Calculated properties

## Cl substituting for N at the (11-21) twin boundary in WC-type TaN, most stable site, one solute atom per 0.66 nm²
DFT-r2SCAN results
distance between the chlorine solute and its closest tantalum neighbor: 2.39 Å
distance between the chlorine solute and its closest nitrogen neighbor: 2.69 Å
Cl solute charge from Bader analysis: -0.94 e
Voronoi volume of the Cl solute: 13.2 Å3

## clean (111) surface of aluminum, surface Al atom (bonded to 8 Al, and to Si of the adsorbate; 0.1 Å above the adsorbate-free surface's top heavy atom; one of 2 alike) beside the adsorbed product of the step SiH2Cl* → SiH2* + Cl* (earlier: SiH2Cl2 dissociates at its bond to Cl), areal coverage of 0.91 per square nanometer
RPBE ΔSCF on r2SCAN+rVV10 geometries results
remark: its lab check passed, but had no case like this; the product may have lower forms
Al 2p3/2 core-level binding energy relative to EF (calibrated against one experimental peak): 72.57 eV
ΔEB(Al 2p3/2) relative to the substrate line: -0.08 eV

## monoclinic zirconia, defect pair of La replacing Zr and Nb replacing Zr (LaZr–NbZr), charge +1, spin 1/2, about C1 symmetry, nucleus: Nb with 7 O at 1.87 to 2.30 Å, part of the defect, 4.65 Å from the atom with the most spin
PBEsol on HSE06 geometries results
remark: transition-metal guests' couplings missed their lab check; a lower, rearranged state exists
isotropic HFCC of niobium-93: -0.45 MHz
dipolar ⁹³Nb hyperfine coupling T (A∥ = A_iso + 2T): 0.17 MHz

## gaseous BMe2(Me-amd), name: (N,N'-dimethylacetamidinato)dimethylborane
G0W0@ωB97X-D3(BJ)//ωB97X-D3(BJ) results
binding energy of occupied level 7, counted from the highest, with levels of like energy grouped: 13.0 eV
binding energy of occupied level 8, counted from the highest, with levels of like energy grouped: 13.4 eV
binding energy of occupied level 9, counted from the highest, with levels of like energy grouped: 13.9 eV
binding energy of occupied level 10, counted from the highest, with levels of like energy grouped: 14.1 eV
binding energy of occupied level 11, counted from the highest, with levels of like energy grouped: 14.5 eV
binding energy of occupied level 12, counted from the highest, with levels of like energy grouped: 14.9 eV